Relaxed structures from a DFT study of interstitial W inside the layer in free-standing monolayer WSi2N4

They can include metastable forms and reference structures, such as a clean host or a free molecule. Learned potentials proposed many of the starting structures, and made any amorphous part.

A slab (N144Si72W37, charge -2), relaxed in rev-vdW-DF2:
253
Lattice="17.4433 0 0 -8.7216 15.1063 0 0 0 23" pbc="T T F"
N 1.533 0.885 7.8
N 15.91 0.886 7.8
N 8.722 13.335 7.799
N 0 3.395 7.875
N -5.782 13.409 7.875
N 5.782 13.409 7.876
N 4.383 0.836 7.995
N 7.273 0.839 8.003
N 10.171 0.839 8.003
N 13.061 0.836 7.996
N 2.915 3.378 7.995
N 5.815 3.357 8.006
N 8.722 3.357 8.001
N 11.628 3.357 8.006
N 14.528 3.378 7.995
N -1.455 5.888 7.994
N 1.454 5.888 7.994
N 4.363 5.879 8.003
N 7.268 5.874 8.001
N 10.175 5.874 8.001
N 13.081 5.879 8.003
N -2.906 8.393 7.999
N 0 8.397 7.994
N 2.906 8.393 7.999
N 5.812 8.389 8.003
N 8.722 8.391 8.006
N 11.631 8.388 8.003
N -4.35 10.903 7.993
N -1.449 10.908 7.994
N 1.45 10.908 7.994
N 4.35 10.903 7.994
N 7.254 10.893 7.995
N 10.189 10.893 7.995
N -2.895 13.422 7.993
N 0 13.427 7.999
N 2.895 13.422 7.994
Si 0 1.643 8.338
Si -7.3 14.285 8.338
Si 7.3 14.285 8.338
Si 2.921 1.687 8.468
Si 5.817 1.674 8.513
Si 8.722 1.677 8.51
Si 11.626 1.674 8.514
Si 14.522 1.687 8.468
Si -1.438 4.195 8.48
Si 1.438 4.195 8.48
Si 4.359 4.201 8.513
Si 7.267 4.196 8.509
Si 10.176 4.195 8.509
Si 13.085 4.201 8.514
Si -2.905 6.715 8.508
Si 0 6.718 8.503
Si 2.905 6.715 8.508
Si 5.814 6.714 8.51
Si 8.722 6.715 8.509
Si 11.63 6.714 8.51
Si -4.359 9.233 8.508
Si -1.453 9.232 8.504
Si 1.453 9.232 8.504
Si 4.359 9.233 8.508
Si 7.263 9.231 8.513
Si 10.18 9.231 8.513
Si -2.904 11.747 8.502
Si 0 11.748 8.504
Si 2.904 11.747 8.503
Si 8.722 11.733 8.467
Si -5.808 11.763 8.48
Si 5.808 11.763 8.48
Si -4.37 14.254 8.48
Si -1.454 14.265 8.508
Si 1.454 14.265 8.508
Si 4.37 14.254 8.48
N 0 1.934 10.075
N -7.047 14.14 10.076
N 7.047 14.139 10.076
N 2.901 1.675 10.231
N 8.722 1.68 10.249
N 14.542 1.675 10.231
N -1.453 4.224 10.234
N 1.453 4.224 10.234
N 7.268 4.196 10.248
N 10.175 4.196 10.248
N -2.908 6.719 10.248
N 0 6.727 10.244
N 2.908 6.719 10.248
N 5.816 6.713 10.249
N 8.722 6.714 10.248
N 11.628 6.713 10.249
N -4.357 9.228 10.248
N -1.451 9.233 10.245
N 1.452 9.233 10.245
N 4.357 9.228 10.248
N -5.79 11.736 10.234
N -2.896 11.743 10.244
N 0 11.747 10.245
N 2.896 11.743 10.244
N 5.79 11.736 10.234
N 8.722 11.756 10.231
N -4.337 14.253 10.234
N -1.449 14.265 10.248
N 1.449 14.265 10.248
N 4.337 14.253 10.234
N 5.814 1.677 10.252
N 11.629 1.677 10.252
N 4.359 4.197 10.252
N 13.084 4.197 10.252
N 7.267 9.232 10.252
N 10.176 9.232 10.252
W 0 0 10.406
W 8.722 -0.001 11.501
W 4.351 2.512 11.5
W 7.266 2.518 11.501
W 10.177 2.518 11.501
W 13.093 2.512 11.501
W -1.453 2.553 11.5
W 1.453 2.553 11.5
W -2.902 5.043 11.501
W 2.902 5.043 11.501
W 5.814 5.034 11.501
W 8.722 5.035 11.501
W 11.63 5.034 11.501
W 0 5.053 11.501
W -4.36 7.553 11.501
W -1.453 7.559 11.501
W 1.453 7.559 11.501
W 4.36 7.553 11.501
W 7.269 7.554 11.501
W 10.175 7.554 11.501
W -5.805 10.072 11.5
W -2.902 10.068 11.501
W 0 10.071 11.501
W 2.902 10.068 11.501
W 5.805 10.072 11.501
W 8.722 10.082 11.5
W -7.238 12.572 11.5
W -4.346 12.58 11.5
W -1.449 12.585 11.501
W 1.449 12.585 11.501
W 4.346 12.58 11.501
W 7.238 12.571 11.5
W -5.785 15.088 11.5
W -2.904 15.098 11.5
W 2.904 15.098 11.501
W 5.785 15.088 11.501
W 0 0.001 12.595
N 5.814 1.677 12.749
N 11.629 1.677 12.749
N 4.36 4.197 12.749
N 13.084 4.197 12.749
N 7.267 9.232 12.749
N 10.176 9.232 12.749
N 2.901 1.675 12.77
N 8.722 1.68 12.752
N 14.542 1.675 12.77
N -1.453 4.224 12.767
N 1.453 4.224 12.767
N 7.268 4.196 12.753
N 10.175 4.196 12.753
N -2.908 6.719 12.754
N 0 6.727 12.757
N 2.908 6.719 12.753
N 5.816 6.713 12.752
N 8.722 6.714 12.753
N 11.628 6.713 12.752
N -4.357 9.229 12.753
N -1.452 9.233 12.757
N 1.451 9.233 12.757
N 4.357 9.228 12.753
N -5.791 11.736 12.767
N -2.896 11.743 12.757
N 0 11.747 12.757
N 2.896 11.743 12.757
N 5.791 11.736 12.767
N 8.722 11.756 12.77
N -4.337 14.253 12.767
N -1.449 14.265 12.753
N 1.449 14.265 12.754
N 4.337 14.253 12.767
N 0 1.934 12.925
N -7.047 14.139 12.924
N 7.047 14.139 12.925
Si 2.921 1.687 14.533
Si 5.817 1.674 14.487
Si 8.722 1.677 14.491
Si 11.626 1.674 14.488
Si 14.522 1.686 14.533
Si -1.438 4.195 14.521
Si 1.438 4.195 14.521
Si 4.359 4.201 14.487
Si 7.267 4.195 14.492
Si 10.176 4.195 14.492
Si 13.085 4.201 14.488
Si -2.905 6.715 14.494
Si 0 6.718 14.499
Si 2.905 6.715 14.493
Si 5.814 6.714 14.491
Si 8.722 6.715 14.492
Si 11.63 6.714 14.491
Si -4.359 9.233 14.493
Si -1.453 9.232 14.497
Si 1.453 9.232 14.497
Si 4.359 9.233 14.493
Si 7.263 9.231 14.487
Si 10.18 9.231 14.487
Si -2.904 11.747 14.499
Si 0 11.748 14.497
Si 2.904 11.747 14.499
Si 8.722 11.733 14.533
Si -5.808 11.763 14.521
Si 5.808 11.763 14.521
Si -4.37 14.254 14.521
Si -1.454 14.265 14.493
Si 1.454 14.265 14.494
Si 4.37 14.254 14.521
Si 0 1.643 14.663
Si -7.301 14.285 14.662
Si 7.3 14.285 14.662
N 4.383 0.836 15.005
N 7.273 0.839 14.998
N 10.171 0.839 14.998
N 13.061 0.836 15.006
N 2.915 3.378 15.005
N 5.815 3.357 14.995
N 8.722 3.357 15
N 11.628 3.357 14.995
N 14.528 3.378 15.006
N -1.455 5.888 15.008
N 1.455 5.888 15.008
N 4.363 5.879 14.998
N 7.268 5.874 15
N 10.175 5.874 15
N 13.081 5.879 14.998
N -2.906 8.393 15.002
N 0 8.397 15.007
N 2.906 8.393 15.002
N 5.812 8.389 14.998
N 8.722 8.391 14.995
N 11.631 8.389 14.998
N -4.35 10.903 15.007
N -1.45 10.908 15.007
N 1.45 10.908 15.007
N 4.35 10.903 15.008
N 7.254 10.893 15.005
N 10.189 10.893 15.005
N -2.895 13.422 15.007
N 0 13.427 15.002
N 2.895 13.422 15.008
N 0 3.395 15.126
N -5.782 13.409 15.125
N 5.782 13.409 15.125
N 1.534 0.886 15.201
N 15.91 0.885 15.2
N 8.721 13.335 15.201
